With MACE-MPA-0 (machine-learned potential), we obtain for Ca2Hg2Zn3S7 (space group Cm) a Hill shear modulus of 12.83 GPa, an E_VRH of 35.37 GPa, a highest Gamma-point phonon wavenumber of the calculated cell of 313.3 cm-1, a Poisson's ratio from the Hill-averaged bulk and shear moduli of 0.378, a longitudinal wave velocity of the polycrystalline aggregate of 3.909 km/s and a v_t (polycrystal) of 1.733 km/s. With PET-OMAD-S (machine-learned potential), we obtain for Rh2InP (space group Pmmn) a Hill shear modulus of 58.84 GPa, an E_VRH of 156.4 GPa, a Poisson's ratio from the Hill-averaged bulk and shear moduli of 0.329, a longitudinal wave velocity of the polycrystalline aggregate of 5.040 km/s, a v_t (polycrystal) of 2.542 km/s and an elastic-constant Debye temperature T_D of 336.6 K. Calculations on ordered In0.75Ga0.25As (space group Amm2) with DFT (PBEsol) yield a Hill shear modulus of 17.07 GPa, an E_VRH of 46.22 GPa, a Poisson's ratio from the Hill-averaged bulk and shear moduli of 0.354, a Vickers hardness predicted by an empirical model of 2.578 GPa, a longitudinal wave velocity of the polycrystalline aggregate of 3.794 km/s and a v_t (polycrystal) of 1.805 km/s. Calculations on HfZrCN (space group I-4m2) with PET-OMat-S (machine-learned potential) yield a Hill shear modulus of 167.0 GPa, an E_VRH of 406.4 GPa, an elastic stiffness c11 of 501.4 GPa, an elastic stiffness c12 of 109.3 GPa, an elastic stiffness c13 of 105.6 GPa and an elastic stiffness c33 of 509.1 GPa. With rVV10, we obtain for gamma′-gallium selenide (remark: doubtful: it relaxed to a cell whose proportions differ from the given one's by over 8%) a Hill shear modulus of 17.01 GPa, an E_VRH of 43.22 GPa and a Poisson's ratio from the Hill-averaged bulk and shear moduli of 0.270. Calculations on MnFe2Ni3 (space group P4/nmm) with SevenNet-0 (machine-learned potential) yield a Hill shear modulus of 46.83 GPa, an E_VRH of 124.0 GPa, an elastic stiffness c11 of 139.7 GPa, an elastic stiffness c12 of 81.95 GPa, an elastic stiffness c13 of 119.4 GPa and an elastic stiffness c33 of 207.3 GPa. Calculations on Mg3Ir2CuIn3 (space group P-62m) with PET-MAD-S 1.6 (machine-learned potential) yield a Hill shear modulus of 41.15 GPa, an E_VRH of 107.9 GPa, an elastic stiffness c11 of 165.7 GPa, an elastic stiffness c12 of 81.57 GPa, an elastic stiffness c13 of 67.94 GPa and an elastic stiffness c33 of 113.8 GPa. Calculations on Hf3Zr2CN4 (space group I4/mmm) with PET-OMAD-S (machine-learned potential) yield a Hill shear modulus of 151.6 GPa, an E_VRH of 378.7 GPa, an elastic stiffness c11 of 443.8 GPa, an elastic stiffness c12 of 209.1 GPa, an elastic stiffness c13 of 101.9 GPa and an elastic stiffness c33 of 546.9 GPa. Calculations on RuSbAs (space group P2_1/c) with MACE-MPA-0 (machine-learned potential) yield a Hill shear modulus of 75.74 GPa, an E_VRH of 189.6 GPa, a Poisson's ratio from the Hill-averaged bulk and shear moduli of 0.251, a longitudinal wave velocity of the polycrystalline aggregate of 5.175 km/s, a v_t (polycrystal) of 2.982 km/s and an elastic-constant Debye temperature T_D of 367.2 K. Calculations on InCrBF6 (space group P1) with DFT (PBEsol) yield a Hill shear modulus of 6.34 GPa, an E_VRH of 16.30 GPa, a highest spin moment of any atom of 3.065 μ_B and a Poisson's ratio from the Hill-averaged bulk and shear moduli of 0.286. Calculations on In4Al2P3Sb3 (space group R3) with PET-OMAD-S (machine-learned potential) yield a Hill shear modulus of 21.68 GPa, an E_VRH of 57.34 GPa, an elastic stiffness c11 of 80.03 GPa, an elastic stiffness c12 of 40.49 GPa, an elastic stiffness c13 of 34.06 GPa and an elastic stiffness c33 of 109.9 GPa. With PET-MAD-S 1.6 (machine-learned potential), we obtain for Cu8In (space group Immm) a Hill shear modulus of 48.68 GPa, an E_VRH of 128.9 GPa, a highest Gamma-point phonon wavenumber of the calculated cell of 219.5 cm-1, a Poisson's ratio from the Hill-averaged bulk and shear moduli of 0.324, a longitudinal wave velocity of the polycrystalline aggregate of 4.516 km/s and a v_t (polycrystal) of 2.305 km/s.